DFT results

Crystal, Symmetry, Method, Mean atomic volume [Å³ per atom]
tetragonal LiNa₂SbI₆, "P4/m, #83", PBE, 39.9